[SevenNet-0 (machine-learned potential)] CsKOs4O12 in I-4m2 (remark: doubtful; without LO-TO splitting): maximum zone-center phonon frequency (no LO-TO splitting) = 667 cm-1
[PBE] Ru5Si3 in P63/mcm: atomic volume = 13.4 Å^3/atom
[PBEsol] AsBrCaMg in Pmm2, #25, in the CaMgAsI lattice: frequency of the lowest Γ-point optical mode (negative values denote imaginary frequencies) = -43.15 cm-1
[PET-OMat-S (machine-learned potential)] MoSeTe, free-standing 2D crystal: mean in-plane stiffness (2D Young's modulus) = 80.12 N/m
[PBE] TlBr in Cmcm: calculated bandgap energy = 2.08 eV [expt.: TlBr (phase not stated): band gap = 2.66 eV (single crystal, 4.2 K, indirect)]
[PBEsol] In6PAs5 in Cm: atomic volume = 27.7 Å^3/atom
[PET-OMAD-S (machine-learned potential)] β-quartz O2Si, under uniaxial strain of -2% in the [11-20] direction: total energy per atom referenced to zero strain = 2.035 meV per atom, axial stress under uniaxial loading (tensile positive) = -2.312 GPa
[LDA] S3SeV2 in P-6m2, #187, (0001)-plane biaxial strain: +1.5%: magnetic moment per atom = 0.18 Bohr magnetons per atom
[PBE+U] O6Si2Zr in C222, #21: calculated lowest direct bandgap = 5.234 eV
[r2SCAN] Al9NbW2 in P-1, #2: electronic DOS in a window of about ±0.4 eV centered on the Fermi energy = 0.223 states/eV per atom
[r2SCAN] Mg2O3Zn in P-3m1, #164, ε = -3.6% along [0001], all other strain components zero: static relative permittivity = 11.8
[r2SCAN] Ba4Hf5O15Pb in P4/mmm, #123: atomic volume = 14.3 Å^3/atom
[LDA] AsB6N3P2 in P31m, #157: a = 5.008 Å, lattice parameter c = 4.881 Å, D_calc = 3.819 g/cm³, mean NN distance = 1.689 Å
[AM05] CsCl-type MgPd in Pm-3m, #221, ε = +3% along [001], all other strain components zero: frequency of the lowest Γ-point optical mode (negative values denote imaginary frequencies) = 235.7 cm-1
[PBEsol] B2 AlPd in Pm-3m, +0.8% uniaxial strain along [110] (remark: without LO-TO splitting): maximum zone-center phonon frequency (no LO-TO splitting) = 243 cm-1
[r2SCAN] AsMo2P in P-6m2, #187: atomic volume = 15.3 Å^3/atom
[r2SCAN] InN6Sc4Y in Cm, #8, (100)-plane biaxial strain: +1%: total energy per atom referenced to zero strain = 2.558 meV per atom, mean in-plane normal stress in the tension-positive convention = 3.587 GPa
[PBE] Ge4Ni3Pt in P4/mmm, #123, at 10 GPa: electronic DOS in a window of about ±0.2 eV centered on the Fermi energy = 0.462 states/eV per atom
[PBEsol] AsGaInN in Pm, #6, under uniaxial strain of -1% in the [010] direction: electronic DOS in a window of about ±0.2 eV centered on the Fermi energy = 0.118 states/eV per atom, total energy per atom referenced to zero strain = 0.646 meV per atom, axial stress under uniaxial loading (tensile positive) = -1.035 GPa
[PBEsol] Al4GaP5 in R3m, #160: me* = 0.33 mₑ
[PBE+U] orthorhombic CuLiO4V: heat of formation = -1.96 eV per atom
[SCAN] CuFe in P-6m2, #187: calculated bandgap energy = 0.00 eV
[PBEsol] AsCa4OSb in I4mm, #107: calculated bandgap energy = 1.04 eV
[r2SCAN] A15 IrTi3: heat of formation = -0.63 eV per atom
[PBEsol] CuAu-ordered AsGa2Sb: a = 4.167 Å, lattice parameter c = 5.897 Å, D_calc = 5.452 g/cm³, mean NN distance = 2.524 Å
[PBE+D3] Ag3Sn in P-6m2, #187: calculated bandgap energy = 0.00 eV [expt.: Ag3Sn (Pmmn): band gap = 0 eV (a metal, no gap)]
[PBE] Li3Sb in Fm-3m, #225: frequency of the lowest Γ-point optical mode (negative values denote imaginary frequencies) = 168.2 cm-1
[PBE] SSeZr, free-standing 2D crystal: electron affinity = 5.17 eV
[PBEsol] Pb3ZrTi2O9 in Pm (remark: doubtful): largest Ti–ligand distance in the first coordination shell = 2.243 Å
[LDA] Al3BGa2N6 in P31m, #157, +2% biaxial strain parallel to (0001), zero out-of-plane strain: hole conductivity effective mass (directional harmonic mean) = 0.631 mₑ
[PBEsol] STeZn2 in R3m, #160, +1.6% biaxial strain parallel to (0001), zero out-of-plane strain: total energy per atom referenced to zero strain = 4.626 meV per atom, mean in-plane normal stress in the tension-positive convention = 2.093 GPa
[PBE] Al3As2InP2 in Pmm2, #25: calculated bandgap energy = 1.19 eV